formula  symmetry  case  functional  remark  result  expt.
Co2Al5  C2/m  -  r²SCAN+rVV10  -  density of states within about 0.2 eV of the Fermi energy 0.341 states/eV per atom  -
HfNbTiN3  P312  -  BEEF-vdW  -  average volume per atom 11.1 Å³/atom  -
MgCuO2  Cmme  -  r2SCAN  -  cell parameter a 6.026 Å; cell length b 8.223 Å; unit cell dimension c 3.024 Å; volumetric mass density 5.313 g/cm³; mean nearest-neighbour (NN) spacing 2.005 Å; smallest first-neighbour distance of copper 1.946 Å  -
Co4Si  I4/m  uniaxial strain ∥ [001]: -1%  r2SCAN  -  lowest optical phonon frequency at Γ (imaginary shown as negative) 181.5 cm⁻¹  -
In2AlP2As  I-4m2  -  r2SCAN  -  cell parameter a 4.113 Å; unit cell dimension c 17.48 Å; volumetric mass density 4.420 g/cm³; mean nearest-neighbour (NN) spacing 2.490 Å; smallest first-neighbour distance of indium 2.556 Å; maximum first-shell bond length around indium 2.604 Å  -
Zr4RuAlN2  P-6m2  -  HISS  -  calculated band gap 0.00 eV  -
MgZn4O5  I-4  -  PBEsol  -  stiffness matrix element C13 126.3 GPa; stiffness matrix element C33 165.1 GPa; stiffness matrix element C44 66.05 GPa; ν (Hill average) 0.367; longitudinal sound speed in the polycrystalline material 6.122 km s⁻¹; polycrystalline transverse sound velocity 2.802 km s⁻¹  -
LaCu4Zn2  I4/mmm  -  r2SCAN  -  density of states within about 0.2 eV of the Fermi energy 0.407 states/eV per atom  -
Au2BrI  P-421m  -  r²SCAN+D3(BJ)  without LO-TO splitting  maximum zone-center phonon frequency (no LO-TO splitting) 228 cm⁻¹  -
MgLaPt2Al2  P-3m1  -  SevenNet-l3i5 (machine-learned potential)  -  average volume per atom 19.9 Å³/atom  -
Ir2PtNi  I-4m2  biaxially strained by +0.75% in the (001) plane  TPSS  -  density of states within about 0.2 eV of the Fermi energy 1.196 states/eV per atom; average band velocity magnitude at E_F 3.322 10⁵ m/s  -
W2Ru2CuAl3  P4mm  -  PBEsol  -  lowest optical phonon frequency at Γ (imaginary shown as negative) 106.4 cm⁻¹; phonon-limited basal-plane resistivity at 300 K 43.66 uOhm cm; phonon-limited resistivity along the c axis at 300 K 78.61 uOhm cm; dimensionless electron–phonon coupling λ_el-ph 0.703; electronic mean free path at T = 300 K 2.673 nm  -
YRu2Ga2C  P4/mmm  -  r2SCAN  -  volumetric mass density 8.039 g/cm³; mean nearest-neighbour (NN) spacing 2.282 Å; cell parameter a 4.074 Å; unit cell dimension c 5.508 Å; average distance from the Ga site to its 5 nearest neighbors 2.529 Å  -
Hf2SnTiO8  Cmm2  -  PBEsol  -  bulk modulus B_0 215 GPa  -
MgAgCl3  P-31m  -  r2SCAN  -  cell parameter a 6.623 Å; unit cell dimension c 6.102 Å; volumetric mass density 3.418 g/cm³; mean nearest-neighbour (NN) spacing 2.500 Å; smallest first-neighbour distance of chlorine 2.494 Å; maximum first-shell bond length around chlorine 2.521 Å  -
BaCdCu2Zn  I-4m2  -  SevenNet-l3i5 (machine-learned potential)  -  average volume per atom 22.4 Å³/atom  -
c-Zr3N4  I-43d  -  rSCAN  -  calculated E_g^dir 0.988 eV  band gap 1.6 eV (cubic Th3P4 type, direct; spectroscopy combined with theory, soft X-ray spectroscopy)
GaAlNAs  P3m1  at 9 GPa  PBEsol  -  electron-phonon resistivity at 300 K 36.7 uOhm cm  -
PtPdGe4  P4/mmm  -  PBEsol  -  bulk modulus B_0 121 GPa  -
Li2Ba2ZrSe3S2  C2/m  -  PBEsol  -  enthalpy of formation -1.69 eV per atom  -
TaIr5  Cmmm  -  SevenNet-0 (machine-learned potential)  -  VRH shear modulus G 60.14 GPa; Young's modulus (Voigt–Reuss–Hill average) 170.3 GPa; ν (Hill average) 0.416; longitudinal sound speed in the polycrystalline material 4.459 km s⁻¹; polycrystalline transverse sound velocity 1.691 km s⁻¹; elastic Debye temperature θ_D 231.4 K  -
KCdSbCl6  P312  biaxially strained by -1% in the (0001) plane  PBEsol  without LO-TO splitting  maximum zone-center phonon frequency (no LO-TO splitting) 248 cm⁻¹  -
Hf2S  P63/mmc  uniaxial strain ∥ [11-20]: -1.2%  HSE06  -  lowest optical phonon frequency at Γ (imaginary shown as negative) 80.27 cm⁻¹  -
MnAgZnIn  P4mm  uniaxial strain ∥ [110]: -2.25%  PET-OMat-S (machine-learned potential)  doubtful: it relaxed to a cell whose proportions differ from the given one's by over 8%  average volume per atom 16.8 Å³/atom  -